Computed values

## w-aluminum nitride, under biaxial strain of -2% in the (0001) plane
GGA-PBEsol results
(0001) out-of-plane strain: 1.182 %

## InAl2N3 (P3m1), -3% biaxial strain in the (0001) plane
GGA-PBEsol results
(0001) out-of-plane strain: 1.423 %

## GaBAsSb (R3m), +2.4% biaxial strain in the (0001) plane
r²SCAN results
(0001) out-of-plane strain: -0.738 %

## 1T-palladium ditelluride, under biaxial strain of -2.4% in the (0001) plane
GGA-PBEsol results
(0001) out-of-plane strain: 2.931 %

## BeZnS2 (P3m1, no. 156), under biaxial strain of -3% in the (0001) plane
GGA-PBEsol results
(0001) out-of-plane strain: 1.470 %

## silicon carbide (SiC) (P-6m2, no. 187), under biaxial strain of -1% in the (0001) plane
rev-vdW-DF2 results
(0001) out-of-plane strain: 0.203 %

## 4H-elemental silver, under biaxial strain of -4.5% in the (0001) plane
GGA-PBEsol results
(0001) out-of-plane strain: 3.370 %

## wurtzite indium(III) nitride, under biaxial strain of -1.2% in the (0001) plane
GGA-PBEsol results
(0001) out-of-plane strain: 0.939 %

## hcp yttrium (P63/mmc, no. 194), under biaxial strain of +1% in the (0001) plane
GGA-PBEsol results
(0001) out-of-plane strain: -0.579 %

## C (R-3m), -2.4% biaxial strain in the (0001) plane
rev-vdW-DF2 results
(0001) out-of-plane strain: -0.658 %

## β-strontium cyanamide, under biaxial strain of -0.8% in the (0001) plane
GGA-PBEsol results
(0001) out-of-plane strain: 0.534 %

## GaAl2N3 (P3m1, no. 156), under biaxial strain of -3% in the (0001) plane
GGA-PBEsol results
(0001) out-of-plane strain: 1.258 %

## rhombohedral aluminium carbide, under biaxial strain of -0.5% in the (0001) plane
GGA-PBEsol results
(0001) out-of-plane strain: 0.148 %

## GaAlN2 (P3m1), +1% biaxial strain in the (0001) plane
GGA-PBEsol results
(0001) out-of-plane strain: -0.514 %

## Ni2Ga3 (P-3m1, no. 164), under biaxial strain of +2% in the (0001) plane
GGA-PBEsol results
(0001) out-of-plane strain: -1.044 %

## A7 antimony, under biaxial strain of -2% in the (0001) plane
GGA-PBEsol results
(0001) out-of-plane strain: 2.442 %

## TiSi2C3 (P3m1, no. 156), under biaxial strain of -1.5% in the (0001) plane
GGA-PBEsol results
(0001) out-of-plane strain: 0.661 %

## alpha-Zr (P63/mmc), -1% biaxial strain in the (0001) plane
GGA-PBEsol results
(0001) out-of-plane strain: 0.904 %

## KZnSb (P-6m2), +4.5% biaxial strain in the (0001) plane
GGA-PBEsol results
(0001) out-of-plane strain: -1.268 %

## 3R-silver indium oxide, under biaxial strain of +1.5% in the (0001) plane
GGA-PBEsol results
(0001) out-of-plane strain: -0.837 %

## alpha-quartz silicon dioxide, under biaxial strain of -1.2% in the (0001) plane
GGA-PBEsol results
(0001) out-of-plane strain: 0.238 %

## magnesium antimonide (Mg3Sb2) (P-3m1, no. 164), under biaxial strain of +3% in the (0001) plane
r²SCAN results
(0001) out-of-plane strain: -1.526 %

## ScAuGe (P63mc, no. 186), under biaxial strain of -4.5% in the (0001) plane
GGA-PBEsol results
(0001) out-of-plane strain: 4.520 %

## α-Zr2N2S, under biaxial strain of +1.5% in the (0001) plane
GGA-PBEsol results
(0001) out-of-plane strain: -1.167 %

## omega-phase titanium, under biaxial strain of -1% in the (0001) plane
GGA-PBEsol results
(0001) out-of-plane strain: 0.464 %

## wurtzite ZnTe (P63mc), -1.2% biaxial strain in the (0001) plane
GGA-PBEsol results
(0001) out-of-plane strain: 0.674 %

## GaBP2 (P3m1, no. 156), under biaxial strain of +2.4% in the (0001) plane
GGA-PBEsol results
(0001) out-of-plane strain: -0.597 %

## SrMg2N2 (P-3m1), -0.8% biaxial strain in the (0001) plane
GGA-PBEsol results
(0001) out-of-plane strain: 0.467 %

## delafossite copper(I) aluminate (R-3m, no. 166), under biaxial strain of -2% in the (0001) plane
GGA-PBEsol results
(0001) out-of-plane strain: 0.644 %

## zinc silicon nitride (ZnSiN2) (R3m, no. 160), under biaxial strain of -1.5% in the (0001) plane
GGA-PBEsol results
(0001) out-of-plane strain: 0.797 %

## SrMg2Sb2 (P-3m1, no. 164), under biaxial strain of +2% in the (0001) plane
GGA-PBEsol results
(0001) out-of-plane strain: -1.332 %

## AlBAs2 (R3m, no. 160), under biaxial strain of -0.75% in the (0001) plane
GGA-PBEsol results
(0001) out-of-plane strain: 0.291 %